Simulation summary

Formula	Space group	Theory	Remark	Result	observed
RbGdTe4	P4/nbm	r²SCAN+rVV10	-	highest phonon frequency 181 cm-1; mean phonon frequency 92 cm-1; Debye temperature of the mean phonon frequency 177 K; widest phonon gap 34 cm-1; zero point energy 17.1 meV/atom; isochoric specific heat at 298 K 0.195 J/(g K)	-
double perovskite Sr₂CaIrO₆	-	DFT-r2SCAN	-	highest phonon frequency 751 cm-1; mean phonon frequency 313 cm-1; Debye temperature of the mean phonon frequency 601 K; widest phonon gap 130 cm-1; zero point energy 58.2 meV/atom; isochoric specific heat at 298 K 0.399 J/(g K)	-
LaGeSbO₆	P312	DFT-r2SCAN	-	highest phonon frequency 722 cm-1; highest longitudinal phonon frequency at gamma 721 cm-1; mean phonon frequency 379 cm-1; Debye temperature of the mean phonon frequency 728 K; widest phonon gap 21 cm-1; zero point energy 70.6 meV/atom	-
SmAsSe	P4/nmm	DFT-r2SCAN	has imaginary modes; may be too low, without LO-TO splitting	highest phonon frequency 193 cm-1	-
Hg₃Te₂Cl₂	I2₁3	r²SCAN+rVV10	-	highest phonon frequency 188 cm-1; highest longitudinal phonon frequency at gamma 186 cm-1; mean phonon frequency 91 cm-1; Debye temperature of the mean phonon frequency 175 K; widest phonon gap 26 cm-1; zero point energy 16.9 meV/atom	-
CaCu(SeO₃)₂	C2/c	DFT-r2SCAN	-	highest phonon frequency 871 cm-1; mean phonon frequency 350 cm-1; Debye temperature of the mean phonon frequency 671 K; widest phonon gap 71 cm-1; zero point energy 65.0 meV/atom; isochoric specific heat at 298 K 0.536 J/(g K)	-
Ag₂CdSiTe₃Se	Cm	r²SCAN+rVV10	-	highest phonon frequency 391 cm-1; highest longitudinal phonon frequency at gamma 390 cm-1; mean phonon frequency 130 cm-1; Debye temperature of the mean phonon frequency 250 K; widest phonon gap 158 cm-1; zero point energy 24.2 meV/atom	-
Zr₄O₅N₂	I4cm	DFT-r2SCAN	-	highest phonon frequency 767 cm-1; mean phonon frequency 377 cm-1; Debye temperature of the mean phonon frequency 724 K; widest phonon gap 15 cm-1; zero point energy 70.2 meV/atom; isochoric specific heat at 298 K 0.434 J/(g K)	-
ThRh₂	P6₃/mmc	DFT-r2SCAN	-	highest phonon frequency 157 cm-1; mean phonon frequency 101 cm-1; Debye temperature of the mean phonon frequency 193 K; widest phonon gap 0 cm-1; zero point energy 18.7 meV/atom; isochoric specific heat at 298 K 0.167 J/(g K)	-
HfNb3O6	R-3	DFT-r2SCAN	-	highest phonon frequency 801 cm-1; mean phonon frequency 360 cm-1; Debye temperature of the mean phonon frequency 690 K; widest phonon gap 21 cm-1; zero point energy 66.9 meV/atom; isochoric specific heat at 298 K 0.346 J/(g K)	-
MoOF₃	Cm	r²SCAN+U+rVV10	-	highest phonon frequency 962 cm-1; highest longitudinal phonon frequency at gamma 962 cm-1; mean phonon frequency 339 cm-1; Debye temperature of the mean phonon frequency 650 K; widest phonon gap 93 cm-1; zero point energy 63.0 meV/atom	-
HfGeO₄	I4₁/amd	DFT-r2SCAN	-	highest phonon frequency 953 cm-1; mean phonon frequency 401 cm-1; Debye temperature of the mean phonon frequency 769 K; widest phonon gap 153 cm-1; zero point energy 74.5 meV/atom; isochoric specific heat at 298 K 0.345 J/(g K)	-
Sc2SeS2	Immm	DFT-r2SCAN	-	highest phonon frequency 414 cm-1; highest longitudinal phonon frequency at gamma 414 cm-1; mean phonon frequency 206 cm-1; Debye temperature of the mean phonon frequency 394 K; widest phonon gap 0 cm-1; zero point energy 38.2 meV/atom	-
NiFeGaO₄	Imma	r²SCAN+U	-	highest phonon frequency 717 cm-1; mean phonon frequency 371 cm-1; Debye temperature of the mean phonon frequency 713 K; widest phonon gap 0 cm-1; zero point energy 69.1 meV/atom; isochoric specific heat at 298 K 0.532 J/(g K)	-
Fe₂BP₃O₁₂	P6₃/m	r²SCAN+U	-	highest phonon frequency 1456 cm-1; highest longitudinal phonon frequency at gamma 1456 cm-1; mean phonon frequency 541 cm-1; Debye temperature of the mean phonon frequency 1037 K; widest phonon gap 209 cm-1; zero point energy 100.6 meV/atom	-
SnV₄S₈	F4̄3m	DFT-r2SCAN	may be too low, without LO-TO splitting	highest phonon frequency 418 cm-1	-
CsSc₅S₈	C2/m	DFT-r2SCAN	-	highest phonon frequency 399 cm-1; highest longitudinal phonon frequency at gamma 399 cm-1; mean phonon frequency 215 cm-1; Debye temperature of the mean phonon frequency 412 K; widest phonon gap 0 cm-1; zero point energy 39.9 meV/atom	-
SnSO₄	Pnma	r²SCAN+rVV10	-	highest phonon frequency 1245 cm-1; highest longitudinal phonon frequency at gamma 1245 cm-1; mean phonon frequency 455 cm-1; Debye temperature of the mean phonon frequency 873 K; widest phonon gap 311 cm-1; zero point energy 84.6 meV/atom	-
Sr₃AgPtO₆	R3̄c	DFT-r2SCAN	may be too low, without LO-TO splitting	highest phonon frequency 596 cm-1	-
rock salt TaC	-	DFT-r2SCAN	-	highest phonon frequency 676 cm-1; mean phonon frequency 370 cm-1; Debye temperature of the mean phonon frequency 711 K; widest phonon gap 368 cm-1; zero point energy 68.9 meV/atom; isochoric specific heat at 298 K 0.191 J/(g K)	Debye temperature 573 K (from elastic constants, per gram-atom of alloy)
HgC3NH4Cl2	P-1	r²SCAN+rVV10	-	highest phonon frequency 3166 cm-1; mean phonon frequency 919 cm-1; Debye temperature of the mean phonon frequency 1763 K; widest phonon gap 1404 cm-1; zero point energy 170.9 meV/atom; isochoric specific heat at 298 K 0.430 J/(g K)	-
Cu3V4S8	Cm	DFT-r2SCAN	has imaginary modes; may be too low, without LO-TO splitting	highest phonon frequency 409 cm-1	-
CuCdAlS₃	Cm	DFT-r2SCAN	-	highest phonon frequency 502 cm-1; highest longitudinal phonon frequency at gamma 502 cm-1; mean phonon frequency 222 cm-1; Debye temperature of the mean phonon frequency 427 K; widest phonon gap 21 cm-1; zero point energy 41.4 meV/atom	-
InPSe₃S	P1	r²SCAN+rVV10	-	highest phonon frequency 539 cm-1; highest longitudinal phonon frequency at gamma 536 cm-1; mean phonon frequency 193 cm-1; Debye temperature of the mean phonon frequency 370 K; widest phonon gap 106 cm-1; zero point energy 35.9 meV/atom	-